DFT results

Crystal; System; Method; Atoms-in-molecules (AIM) charge on Ir in the ground state [e]; Bader charge on core-ionised Ir, counting the hole's positive charge [e]
Ir(111) with one fcc-bound O atom per four top-layer Ir atoms (2×2 periodicity); "surface Ir atom (bonded to 9 Ir, and to O of the adsorbate; 1.2 Å below the adsorbate-free surface's top heavy atom) beside intact adsorbed MeOH, surface coverage 0.98 nm⁻²"; r2SCAN on r2SCAN+rVV10 geometries; 0.12; -0.04